crystal & space group & functional & result \\
\hline
Sc2NiIr3 & R-3m & r2SCAN meta-GGA & unscreened Drude plasma frequency ħω_p 3.84 eV; energy of the lowest plasmon mode 22.05 eV; −ε′/ε″ (633 nm) 0.23; fraction of incident sunlight absorbed by an opaque specimen 34 %; daylight transmittance of a 10 nm film 14 %; spectral extent of optical hyperbolicity 0.00 eV \\
Mg3IrPd2 & Cmmm & r2SCAN meta-GGA & unscreened Drude plasma frequency ħω_p 5.48 eV; smallest eigenvalue of the unscreened plasma frequency tensor 5.24 eV; energy of the lowest plasmon mode 15.23 eV; −ε′/ε″ (633 nm) 0.53; fraction of incident sunlight absorbed by an opaque specimen 34 %; daylight transmittance of a 10 nm film 28 % \\
NiPtZn2 & Pmmn & r2SCAN meta-GGA & unscreened Drude plasma frequency ħω_p 6.50 eV; smallest eigenvalue of the unscreened plasma frequency tensor 5.53 eV; energy of the lowest plasmon mode 13.61 eV; −ε′/ε″ (633 nm) 0.17; fraction of incident sunlight absorbed by an opaque specimen 36 %; daylight transmittance of a 10 nm film 26 % \\
AgBi2TeO8 & C2/m & r2SCAN meta-GGA & unscreened Drude plasma frequency ħω_p 2.10 eV; smallest eigenvalue of the unscreened plasma frequency tensor 1.69 eV; energy of the lowest plasmon mode 1.26 eV; extent of the optically clear region above the plasmon energy 0.00 eV; fraction of incident sunlight absorbed by an opaque specimen 72 %; daylight transmittance of a 10 nm film 72 % \\
Ba3Ge2Bi3 & C2/m & r2SCAN+rVV10 & unscreened Drude plasma frequency ħω_p 2.84 eV; smallest eigenvalue of the unscreened plasma frequency tensor 2.56 eV; energy of the lowest plasmon mode 11.20 eV; fraction of incident sunlight absorbed by an opaque specimen 52 %; daylight transmittance of a 10 nm film 35 %; spectral extent of optical hyperbolicity 0.00 eV \\
La4AgAu3 & Pm & r2SCAN meta-GGA & unscreened Drude plasma frequency ħω_p 2.57 eV; smallest eigenvalue of the unscreened plasma frequency tensor 2.31 eV; energy of the lowest plasmon mode 11.16 eV; −ε′/ε″ (633 nm) 0.57; fraction of incident sunlight absorbed by an opaque specimen 39 %; daylight transmittance of a 10 nm film 37 % \\
PdPt8In2 & Immm & r2SCAN meta-GGA & unscreened Drude plasma frequency ħω_p 4.18 eV; smallest eigenvalue of the unscreened plasma frequency tensor 3.41 eV; energy of the lowest plasmon mode 22.41 eV; −ε′/ε″ (633 nm) 0.53; fraction of incident sunlight absorbed by an opaque specimen 29 %; daylight transmittance of a 10 nm film 21 % \\
Mg3PdGa3 & C2/m & r2SCAN meta-GGA & unscreened Drude plasma frequency ħω_p 5.06 eV; smallest eigenvalue of the unscreened plasma frequency tensor 3.67 eV; energy of the lowest plasmon mode 13.41 eV; −ε′/ε″ (633 nm) 0.49; fraction of incident sunlight absorbed by an opaque specimen 28 %; daylight transmittance of a 10 nm film 16 % \\
ordered Hf0.5Zr1.5BiAs & P3m1 & r2SCAN meta-GGA & unscreened Drude plasma frequency ħω_p 2.32 eV; smallest eigenvalue of the unscreened plasma frequency tensor 2.05 eV; energy of the lowest plasmon mode 17.38 eV; fraction of incident sunlight absorbed by an opaque specimen 48 %; daylight transmittance of a 10 nm film 27 %; spectral extent of optical hyperbolicity 0.00 eV \\
Zr6Sb2As & Amm2 & r2SCAN meta-GGA & unscreened Drude plasma frequency ħω_p 2.22 eV; smallest eigenvalue of the unscreened plasma frequency tensor 2.14 eV; energy of the lowest plasmon mode 17.39 eV; −ε′/ε″ (633 nm) 0.23; fraction of incident sunlight absorbed by an opaque specimen 44 %; daylight transmittance of a 10 nm film 27 % \\
Mg6RhIn & R-3m & r2SCAN meta-GGA & unscreened Drude plasma frequency ħω_p 5.41 eV; smallest eigenvalue of the unscreened plasma frequency tensor 4.98 eV; energy of the lowest plasmon mode 11.89 eV; −ε′/ε″ (633 nm) 0.64; fraction of incident sunlight absorbed by an opaque specimen 30 %; daylight transmittance of a 10 nm film 20 % \\
YbAuGaAl2 & I4mm & r2SCAN meta-GGA & unscreened Drude plasma frequency ħω_p 4.47 eV; smallest eigenvalue of the unscreened plasma frequency tensor 4.40 eV; energy of the lowest plasmon mode 13.79 eV; fraction of incident sunlight absorbed by an opaque specimen 41 %; daylight transmittance of a 10 nm film 19 %; spectral extent of optical hyperbolicity 0.00 eV \\
Ba2NiPt3Sb4 & P-4m2 & r2SCAN meta-GGA & unscreened Drude plasma frequency ħω_p 3.98 eV; smallest eigenvalue of the unscreened plasma frequency tensor 2.32 eV; energy of the lowest plasmon mode 12.47 eV; −ε′/ε″ (633 nm) 0.17; fraction of incident sunlight absorbed by an opaque specimen 46 %; daylight transmittance of a 10 nm film 41 % \\
YbCuPb & P63/mmc & r2SCAN meta-GGA & unscreened Drude plasma frequency ħω_p 3.98 eV; smallest eigenvalue of the unscreened plasma frequency tensor 3.17 eV; energy of the lowest plasmon mode 8.53 eV; −ε′/ε″ (633 nm) 0.08; fraction of incident sunlight absorbed by an opaque specimen 43 %; daylight transmittance of a 10 nm film 26 % \\
InSn2Te4 & I-42d & r2SCAN+rVV10 & unscreened Drude plasma frequency ħω_p 2.54 eV; smallest eigenvalue of the unscreened plasma frequency tensor 2.28 eV; energy of the lowest plasmon mode 14.58 eV; fraction of incident sunlight absorbed by an opaque specimen 57 %; daylight transmittance of a 10 nm film 35 %; spectral extent of optical hyperbolicity 0.00 eV \\
La2PdAu3As4 & P-4m2 & r2SCAN meta-GGA & unscreened Drude plasma frequency ħω_p 3.49 eV; smallest eigenvalue of the unscreened plasma frequency tensor 1.81 eV; energy of the lowest plasmon mode 12.72 eV; fraction of incident sunlight absorbed by an opaque specimen 45 %; daylight transmittance of a 10 nm film 25 %; spectral extent of optical hyperbolicity 0.00 eV \\
Sr2Ga2Al & C2/m & r2SCAN meta-GGA & unscreened Drude plasma frequency ħω_p 2.67 eV; smallest eigenvalue of the unscreened plasma frequency tensor 1.65 eV; energy of the lowest plasmon mode 11.89 eV; fraction of incident sunlight absorbed by an opaque specimen 46 %; daylight transmittance of a 10 nm film 22 %; spectral extent of optical hyperbolicity 0.00 eV \\
Sr2Pd2Al & Fdd2 & r2SCAN meta-GGA & unscreened Drude plasma frequency ħω_p 2.48 eV; smallest eigenvalue of the unscreened plasma frequency tensor 1.95 eV; energy of the lowest plasmon mode 7.34 eV; −ε′/ε″ (633 nm) 0.67; fraction of incident sunlight absorbed by an opaque specimen 39 %; daylight transmittance of a 10 nm film 42 % \\
SrAu2Ga2Sn & P-3m1 & r2SCAN meta-GGA & unscreened Drude plasma frequency ħω_p 6.38 eV; smallest eigenvalue of the unscreened plasma frequency tensor 3.33 eV; energy of the lowest plasmon mode 12.00 eV; −ε′/ε″ (633 nm) 0.80; fraction of incident sunlight absorbed by an opaque specimen 27 %; daylight transmittance of a 10 nm film 24 % \\
Hf3Zr3AlSb2 & P-62m & r2SCAN meta-GGA & unscreened Drude plasma frequency ħω_p 2.13 eV; smallest eigenvalue of the unscreened plasma frequency tensor 1.48 eV; energy of the lowest plasmon mode 17.23 eV; −ε′/ε″ (633 nm) 0.15; fraction of incident sunlight absorbed by an opaque specimen 46 %; daylight transmittance of a 10 nm film 28 % \\
PdCu4Zn & C2/m & r2SCAN meta-GGA & unscreened Drude plasma frequency ħω_p 7.08 eV; smallest eigenvalue of the unscreened plasma frequency tensor 6.10 eV; −ε′/ε″ (633 nm) 1.0; fraction of incident sunlight absorbed by an opaque specimen 25 %; daylight transmittance of a 10 nm film 34 %; spectral extent of optical hyperbolicity 0.00 eV \\
Pd4AuTe8 & R-3m & r2SCAN+rVV10 & unscreened Drude plasma frequency ħω_p 3.65 eV; energy of the lowest plasmon mode 16.72 eV; −ε′/ε″ (633 nm) 0.53; fraction of incident sunlight absorbed by an opaque specimen 37 %; daylight transmittance of a 10 nm film 29 %; spectral extent of optical hyperbolicity 0.00 eV \\
AgZr3S6 & R-3 & r2SCAN meta-GGA & unscreened Drude plasma frequency ħω_p 2.30 eV; smallest eigenvalue of the unscreened plasma frequency tensor 1.08 eV; energy of the lowest plasmon mode 1.03 eV; extent of the optically clear region above the plasmon energy 0.75 eV; fraction of incident sunlight absorbed by an opaque specimen 70 %; daylight transmittance of a 10 nm film 46 % \\
Sr5Au2In & I4/mcm & r2SCAN meta-GGA & unscreened Drude plasma frequency ħω_p 2.24 eV; smallest eigenvalue of the unscreened plasma frequency tensor 2.01 eV; energy of the lowest plasmon mode 3.31 eV; extent of the optically clear region above the plasmon energy 0.00 eV; −ε′/ε″ (633 nm) 0.56; fraction of incident sunlight absorbed by an opaque specimen 38 % \\
Ca3Pd6In2 & Im-3m & r2SCAN meta-GGA & unscreened Drude plasma frequency ħω_p 3.35 eV; energy of the lowest plasmon mode 6.35 eV; −ε′/ε″ (633 nm) 0.31; fraction of incident sunlight absorbed by an opaque specimen 41 %; daylight transmittance of a 10 nm film 33 %; average interband ε₂ between 800 and 2500 nm 30 \\
ScZr2Ni2 & C2/m & r2SCAN meta-GGA & unscreened Drude plasma frequency ħω_p 2.55 eV; smallest eigenvalue of the unscreened plasma frequency tensor 1.94 eV; energy of the lowest plasmon mode 14.54 eV; −ε′/ε″ (633 nm) 0.03; fraction of incident sunlight absorbed by an opaque specimen 42 %; daylight transmittance of a 10 nm film 23 % \\
Sc2Ir12P7 & P-6 & r2SCAN meta-GGA & unscreened Drude plasma frequency ħω_p 2.11 eV; smallest eigenvalue of the unscreened plasma frequency tensor 1.73 eV; energy of the lowest plasmon mode 23.05 eV; fraction of incident sunlight absorbed by an opaque specimen 51 %; daylight transmittance of a 10 nm film 24 %; spectral extent of optical hyperbolicity 0.00 eV \\
Sr3Cu4Zn2 & C2/m & r2SCAN meta-GGA & unscreened Drude plasma frequency ħω_p 3.96 eV; smallest eigenvalue of the unscreened plasma frequency tensor 2.56 eV; energy of the lowest plasmon mode 7.57 eV; −ε′/ε″ (633 nm) 1.1; fraction of incident sunlight absorbed by an opaque specimen 31 %; daylight transmittance of a 10 nm film 44 % \\
Mn2Pd8S & P4/mmm & r2SCAN meta-GGA & unscreened Drude plasma frequency ħω_p 3.85 eV; smallest eigenvalue of the unscreened plasma frequency tensor 3.66 eV; −ε′/ε″ (633 nm) 0.07; fraction of incident sunlight absorbed by an opaque specimen 39 %; daylight transmittance of a 10 nm film 21 %; spectral extent of optical hyperbolicity 0.00 eV \\
Sc4NiPt3 & Pmmm & r2SCAN meta-GGA & unscreened Drude plasma frequency ħω_p 6.44 eV; smallest eigenvalue of the unscreened plasma frequency tensor 6.21 eV; energy of the lowest plasmon mode 12.61 eV; −ε′/ε″ (633 nm) 0.67; fraction of incident sunlight absorbed by an opaque specimen 36 %; daylight transmittance of a 10 nm film 52 % \\
Ba2LuO4 & I4/mmm & r2SCAN meta-GGA & unscreened Drude plasma frequency ħω_p 1.78 eV; smallest eigenvalue of the unscreened plasma frequency tensor 1.18 eV; energy of the lowest plasmon mode 1.20 eV; extent of the optically clear region above the plasmon energy 0.26 eV; −ε′/ε″ (633 nm) 1.5; fraction of incident sunlight absorbed by an opaque specimen 74 % \\
HfZrPt & Pnma & r2SCAN meta-GGA & unscreened Drude plasma frequency ħω_p 2.10 eV; smallest eigenvalue of the unscreened plasma frequency tensor 1.56 eV; energy of the lowest plasmon mode 14.92 eV; fraction of incident sunlight absorbed by an opaque specimen 48 %; daylight transmittance of a 10 nm film 27 %; spectral extent of optical hyperbolicity 0.00 eV \\